First-principles data

PBE+U predicts that HgFeF₅ in C2/c, #15 has a lattice parameter along the a axis of 9.090 Å, a b of 6.818 Å, a lattice constant c of 7.838 Å and a conventional unit cell angle β of 115.2 degrees.
DFT-PBEsol predicts that rutile TiO2 in P42/mnm (-1% biaxial strain in the (001) plane) has a lowest zone-center optical phonon frequency (negative if imaginary) of 86.37 cm-1, an average ε∞ of 8.008 and a static refractive index n(0) averaged over directions of 2.830. In the lab, unstrained TiO2 (rutile, P42/mnm) shows an electronic permittivity of 7.37 (weighted mean over directions) and a refractive index of 2.616 (at 589 nm, lower of two principal indices).
DFT (LDA) gives InGaSe2 in P63mc an enthalpy of formation of -0.50 eV per atom.
PBE0 predicts that Cu2WS2Se2 in Fmm2 has a theoretical minimum direct band gap of 2.818 eV.